Computed values

MgTi$_3$V$_5$O$_{16}$ (space group P1, triclinic)
functional: r²SCAN+U shifted to the HSE06 gap
calculated onset above band gap: 0.26 eV
onset of direct absorption at 10 per μm: 1.56 eV
direct absorption at 589 nm: 19 per μm
efficiency of an ideal solar cell 0.5 μm thick by direct absorption: 24.6 %

Ni$_3$Ir (space group Pnma, orthorhombic)
functional: r²SCAN
states at the Fermi level: 0.96 per eV per atom